DFT results

[r²SCAN] Sr2As7I in P21/m: volume = 28.3 Å³/atom
[r²SCAN+rVV10] CuScK2P2 in P-4m2: density = 3.00 g/cm³, energy above competing phases = 35 meV/atom, cohesive energy = 3.70 eV/atom
[r²SCAN] TmRu in Pm-3m: density = 12.20 g/cm³, energy above competing phases = -11 meV/atom, states at Fermi level = 0.62 per eV per atom
[r²SCAN] Hg3Ga2S6 in P31, no spin: density = 5.92 g/cm³, cohesive energy = 2.73 eV/atom